DFT results

ordered Mg₀.₄Cd₀.₄Zn₀.₂O (Cm)
functional: MACE-MPA-0 (machine-learned potential)
remark: without LO-TO splitting
top zone-centre optical mode: 529 cm⁻¹

Ti₅W₃CN₃ (Imm2)
functional: SevenNet-l3i5 (machine-learned potential)
remark: without LO-TO splitting
top zone-centre optical mode: 745 cm⁻¹

Ga₃AlNP₃ (Pmm2)
functional: GFN1-xTB (tight binding)
remark: without LO-TO splitting
top zone-centre optical mode: 408 cm⁻¹

Mg₂ScNbO₆ (Fm3̄m)
functional: GGA-PBEsol
remark: without LO-TO splitting
top zone-centre optical mode: 926 cm⁻¹